{"compound": "W(110) (clean surface)", "system": "reaction HfCp(NMe2)3 → Hf(C5H5)(NMe2)2* + NMe2* (HfCp(NMe2)3 = (cyclopentadienyl)tris(dimethylamido)hafnium) at a full inhibitor layer of 1-hexyne (bound by BuCCH → C6H9* + ½ H2; 5.4 per nm²), 10 Pa gas pressure, 1.48 nm² cell", "method": "transition-state theory on rev-vdW-DF2//r2SCAN+rVV10", "remark": "not checked against measurements; from a constrained structure, not a true saddle; the final products' energy is unknown; with estimated vibrations", "log10 of the net rate per site in s⁻¹, ignoring competing reactions (150 °C)": -120.5, "log10 of the net rate per site in s⁻¹, ignoring competing reactions (250 °C)": -98.8, "log10 of the net rate per site in s⁻¹, ignoring competing reactions (350 °C)": -84.1}
{"compound": "amorphous SiO2 surface with an OH density of 4.1 nm⁻²", "system": "reaction O-[C8H11O2Si]* + Hf(NMe2)4 → O-Hf(NMe2)3* + [C8H11O2Si]NMe2 (Hf(NMe2)4 = tetrakis(dimethylamido)hafnium) at a full inhibitor layer of trimethoxy(phenyl)silane (bound by SiPh(OMe)3 + H* → SiC8H11O2* + CH4O; 2.1 per nm²), less one molecule per cell,, 10 Pa gas pressure, 1.45 nm² cell", "method": "transition-state theory on HSE06-D3(BJ)//r2SCAN+rVV10", "remark": "not checked against measurements; from a constrained structure, not a true saddle; one patch of a glass that a learned potential made; the reference layer relaxed to a lower form; the slab has a lower form; with estimated vibrations", "log10 of the net rate per site in s⁻¹, ignoring competing reactions (150 °C)": -7.9, "log10 of the net rate per site in s⁻¹, ignoring competing reactions (250 °C)": -7.2, "log10 of the net rate per site in s⁻¹, ignoring competing reactions (350 °C)": -6.8}
{"compound": "a-Si3N4 with 4.3 NH2/nm² and 4.3 NH/nm²", "system": "reaction Ru(cymene)(chd) → Ru(cymene)* + chd (Ru(cymene)(chd) = (1,3-cyclohexadiene)(p-cymene)ruthenium), 10 Pa gas pressure, 1.16 nm² cell", "method": "transition-state theory on HSE06-D3(BJ)//r2SCAN+rVV10", "remark": "r2SCAN+rVV10 missed its lab check on sticking probabilities; a lower path may exist; its edge-sharing tetrahedra may be unusually reactive; one patch of a glass that a learned potential made; the slab has a lower form; with estimated vibrations", "log10 of the net rate per site in s⁻¹, ignoring competing reactions (150 °C)": -26.7, "log10 of the net rate per site in s⁻¹, ignoring competing reactions (250 °C)": -21.6, "log10 of the net rate per site in s⁻¹, ignoring competing reactions (350 °C)": -18.2, "log10 of the net rate per site in s⁻¹, ignoring competing reactions (450 °C)": -15.7}
{"compound": "Cu(111) (clean surface)", "system": "reaction [C5H4N]* + Hf(MeCp)2Me(OMe) → Me* + [C5H4N]Hf(MeCp)2(OMe)* (Hf(MeCp)2Me(OMe) = methoxo(methyl)bis(methylcyclopentadienyl)hafnium) at a full inhibitor layer of pyridine (bound by pyridine → C5H4N* + ½ H2; 4.7 per nm²), less one molecule per cell,, 10 Pa gas pressure, 1.48 nm² cell", "method": "transition-state theory on rev-vdW-DF2//r2SCAN+rVV10", "remark": "not checked against measurements; from a constrained structure, not a true saddle; the final products' energy is unknown; with estimated vibrations", "log10 of the net rate per site in s⁻¹, ignoring competing reactions (150 °C)": -24.9, "log10 of the net rate per site in s⁻¹, ignoring competing reactions (250 °C)": -20.6, "log10 of the net rate per site in s⁻¹, ignoring competing reactions (350 °C)": -17.6}
{"compound": "Ru(0001) (clean surface)", "system": "reaction C5H7O2* + H2O → Hacac + OH* at a full inhibitor layer of acetylacetone (enol) (bound by Hacac → C5H7O2* + ½ H2; 2.5 per nm²), 10 Pa gas pressure, 1.57 nm² cell", "method": "transition-state theory on optB88-vdW//r2SCAN+rVV10", "remark": "r2SCAN+rVV10 missed its lab check on layers' densities and losses; a higher saddle may lie on the way; the loss may only thin the layer", "log10 of the net rate per site in s⁻¹, ignoring competing reactions (150 °C)": -1.7, "log10 of the net rate per site in s⁻¹, ignoring competing reactions (250 °C)": -0.9, "log10 of the net rate per site in s⁻¹, ignoring competing reactions (350 °C)": -0.7, "log10 of the net rate per site in s⁻¹, ignoring competing reactions (450 °C)": -0.5}
{"compound": "bare TiN(100) slab", "system": "reaction Zr(NMe2)4 → C8H23N4Zr* + H* (by C-H scission, on the surface's metal atoms; Zr(NMe2)4 = tetrakis(dimethylamido)zirconium) at a full inhibitor layer of butanethiol (bound by BuSH → C4H9S* + ½ H2; 5.6 per nm²), 10 Pa gas pressure, 1.78 nm² cell", "method": "transition-state theory on optB88-vdW//r2SCAN+rVV10", "remark": "not checked against measurements; from a constrained structure, not a true saddle; the final products' energy is unknown; the inhibitors move aside, over an unknown barrier; the reference layer relaxed to a lower form; with estimated vibrations", "log10 of the net rate per site in s⁻¹, ignoring competing reactions (150 °C)": -58.2, "log10 of the net rate per site in s⁻¹, ignoring competing reactions (250 °C)": -48.5, "log10 of the net rate per site in s⁻¹, ignoring competing reactions (350 °C)": -41.9}
{"compound": "amorphous HfO2 surface with an OH density of 6.7 nm⁻²", "system": "reaction O-H* + Ru(dmpd)2 → O-Ru(dmpd)* + Hdmpd (Ru(dmpd)2 = bis(2,4-dimethylpentadienyl)ruthenium), 10 Pa gas pressure, 1.19 nm² cell", "method": "transition-state theory on r2SCAN+rVV10", "remark": "this method missed its lab check on sticking probabilities; an approximate top, which may be no true saddle; one patch of a glass that a learned potential made; the saddle may be that of another motion", "log10 of the net rate per site in s⁻¹, ignoring competing reactions (150 °C)": -5.0, "log10 of the net rate per site in s⁻¹, ignoring competing reactions (250 °C)": -2.3, "log10 of the net rate per site in s⁻¹, ignoring competing reactions (350 °C)": -2.0, "log10 of the net rate per site in s⁻¹, ignoring competing reactions (450 °C)": -1.9}
{"compound": "a-MoO3 with 4.1 OH/nm² (Mo native oxide model)", "system": "reaction OH* + BuPO3H2 → O2P(OH)Bu* + H2O (BuPO3H2 = butylphosphonic acid), 10 Pa gas pressure, 1.46 nm² cell", "method": "transition-state theory on ωB97M-V//r2SCAN+rVV10", "remark": "r2SCAN+rVV10 missed its lab check on sticking probabilities; a higher saddle may lie on the way; no saddle was found; one patch of a glass that a learned potential made; the path is probably at a poor site", "log10 of the net rate per site in s⁻¹, ignoring competing reactions (150 °C)": 1.0, "log10 of the net rate per site in s⁻¹, ignoring competing reactions (250 °C)": 3.0, "log10 of the net rate per site in s⁻¹, ignoring competing reactions (350 °C)": 2.6, "log10 of the net rate per site in s⁻¹, ignoring competing reactions (450 °C)": 2.2}
{"compound": "amorphous TiO2 surface with an OH density of 4.1 nm⁻²", "system": "reaction O-H* + Ru(EtCp)2 → O-Ru(EtCp)* + EtCpH (Ru(EtCp)2 = bis(ethylcyclopentadienyl)ruthenium) at a full inhibitor layer of 3-hexyne (bound by hexyne + H* → C6H11*; 2.7 per nm²), 10 Pa gas pressure, 1.46 nm² cell", "method": "transition-state theory on r2SCAN+rVV10", "remark": "not checked against measurements; an unconfirmed saddle; one patch of a glass that a learned potential made; the separated products may be too high; with estimated vibrations", "log10 of the net rate per site in s⁻¹, ignoring competing reactions (150 °C)": -34.1, "log10 of the net rate per site in s⁻¹, ignoring competing reactions (250 °C)": -27.9, "log10 of the net rate per site in s⁻¹, ignoring competing reactions (350 °C)": -23.7}
{"compound": "bare NiSi(010), in the setting Pnma, whose b is the shortest axis", "system": "reaction Ru(tmm)(CO)3 → Ru(tmm)(CO)2* + CO* (with further changes of bonds; Ru(tmm)(CO)3 = tricarbonyl(trimethylenemethane)ruthenium), 1.13 nm² cell, gas at 10 Pa", "method": "transition-state theory on rev-vdW-DF2//r2SCAN+rVV10", "remark": "this method missed its lab check on sticking probabilities; a lower, reacted state exists; other bonds change too; the adsorbed molecule has a nearly broken bond; the product can fall back, so it assumes a further step that takes 1 s; the slab has a lower form", "log10 of the net rate per site in s⁻¹, ignoring competing reactions (150 °C)": 2.7, "log10 of the net rate per site in s⁻¹, ignoring competing reactions (250 °C)": 1.4, "log10 of the net rate per site in s⁻¹, ignoring competing reactions (350 °C)": -1.3, "log10 of the net rate per site in s⁻¹, ignoring competing reactions (450 °C)": -3.3}
{"compound": "amorphous Ta2O5 surface with an OH density of 4.7 nm⁻²", "system": "reaction O-[C4H12NSi]* + MoCl5 → O-MoCl4* + [C4H12NSi]Cl at a full inhibitor layer of bis(dimethylamino)dimethylsilane (bound by SiMe2(NMe2)2 + H* → SiC4H12N* + C2H7N; 3.1 per nm²), less one molecule per cell,, 10 Pa gas pressure, 1.27 nm² cell", "method": "transition-state theory on r2SCAN+rVV10", "remark": "not checked against measurements; an unconfirmed saddle; one patch of a glass that a learned potential made; other bonds change too; the adsorbed precursor is ionized, so this holds only at about one per cell; the slab has a lower form; with estimated vibrations", "log10 of the net rate per site in s⁻¹, ignoring competing reactions (250 °C)": -8.6, "log10 of the net rate per site in s⁻¹, ignoring competing reactions (400 °C)": -7.0, "log10 of the net rate per site in s⁻¹, ignoring competing reactions (550 °C)": -5.9}
{"compound": "amorphous Al2O3 with 7.2 OH per nm²", "system": "reaction [C2H3O2]* + MoO2Br2 → Br* + [C2H3O2]MoO2Br* at a full inhibitor layer of acetic acid (bound by AcOH + OH* → C2H3O2* + H2O; 5.4 per nm²), 1.11 nm² cell, gas at 10 Pa", "method": "transition-state theory on optB88-vdW//r2SCAN+rVV10", "remark": "not checked against measurements; a chelated product may be lower; from a constrained structure, not a true saddle; includes a rearrangement of the surface; one patch of a glass that a learned potential made; other bonds change too; the product can fall back, so it assumes a further step that takes 1 s; the reference layer relaxed to a lower form; the slab has a lower form; with estimated vibrations", "log10 of the net rate per site in s⁻¹, ignoring competing reactions (250 °C)": -15.7, "log10 of the net rate per site in s⁻¹, ignoring competing reactions (400 °C)": -15.3, "log10 of the net rate per site in s⁻¹, ignoring competing reactions (550 °C)": -15.0}
{"compound": "Mo(110) (clean surface)", "system": "reaction Mo(MeCp)(CO)2(NO) → O* + C8H7MoNO2* (Mo(MeCp)(CO)2(NO) = dicarbonyl(methylcyclopentadienyl)(nitrosyl)molybdenum) at a full inhibitor layer of acetylacetone (enol) (bound by Hacac → C5H7O2* + ½ H2; 3.3 per nm²), 10 Pa gas pressure, 1.54 nm² cell", "method": "transition-state theory on rev-vdW-DF2//r2SCAN+rVV10", "remark": "not checked against measurements; a higher saddle may lie on the way; a spectator ligand has slipped on or left its metal; the inhibitors move aside, over an unknown barrier; with estimated vibrations", "log10 of the net rate per site in s⁻¹, ignoring competing reactions (150 °C)": -26.8, "log10 of the net rate per site in s⁻¹, ignoring competing reactions (250 °C)": -22.5, "log10 of the net rate per site in s⁻¹, ignoring competing reactions (350 °C)": -19.6}
{"compound": "wurtzite CoO(0001) with 5.7 bridging OH per nm² (a model of native cobalt oxide)", "system": "reaction O-H* + hexyne → O-(hexyne·H)* (hexyne = 3-hexyne), 10 Pa gas pressure, 1.40 nm² cell", "method": "transition-state theory on r2SCAN+rVV10", "remark": "this method missed its lab check on sticking probabilities; a lower path may exist", "log10 of the net rate per site in s⁻¹, ignoring competing reactions (150 °C)": -6.5, "log10 of the net rate per site in s⁻¹, ignoring competing reactions (250 °C)": -5.5, "log10 of the net rate per site in s⁻¹, ignoring competing reactions (350 °C)": -4.9, "log10 of the net rate per site in s⁻¹, ignoring competing reactions (450 °C)": -4.4}